Calculated properties

B3LYP-D4/C-PCM with no outer waters run on [Cu(C₂H₆O₇P₂)(H₂O)]⁻(aq), distorted T-shaped, singlet, ligand bound by 2 phosphoryl O, protonated at alcohol O and phosphoryl O ×2; ligand, in any protonation state: 1-hydroxyethane-1,1-diphosphonate finished: shortest bond length from Cu to the ligand's phosphoryl O = 1.923 Å, longest bond length from Cu to the ligand's phosphoryl O = 2.261 Å, Cu–OH2 bond length = 1.979 Å